hexagonal Ga6PdGe2 (space group P-62m) by r²SCAN => interband contribution to ε2 at 3 eV 14, interband contribution to ε2 at 5 eV 4.6